DFT results

[PBEsol] Y2Al3S6 (space group C2, no. 5) (remark: doubtful: the cell and its end members may not have kept one structure): excess enthalpy over a mechanical mixture of C2/m Al5S6 and C2/m Y5S6 = 99.66 meV/atom